## decomposition of surface-bound CH$_3$CH(CH$_3$)OH to surface-bound CH$_3$CH(CH$_2$)OH and H on Mo(110) with 10.7 coadsorbed O atoms per nm², supercell area of 1.12 nm²
r2SCAN+rVV10//rev-vdW-DF2 results
remark: the same calculation in rev-vdW-DF2 missed its lab check on clean surfaces' barriers; the layer has a lower arrangement that the search missed; the barrier may be too high, as the path starts above the reactants' lowest state; any barrier to entering the layer is left out
TS energy vs. gas-phase reactant: -0.05 eV

## formation of Zn(C$_2$H$_5$)* and C$_2$H$_5$* from Zn(C$_2$H$_5$)$_2$* on the (111) facet of Rh already carrying 5.0 C$_2$H$_5$* per nm², supercell area of 1.01 nm²
RPBE//rev-vdW-DF2 results
remark: the saddle has no imaginary mode on a rigid slab; getting through the layer probably has a higher barrier; the saddle is mainly another motion than the bond's breaking
TS energy vs. gas-phase reactant: 1.68 eV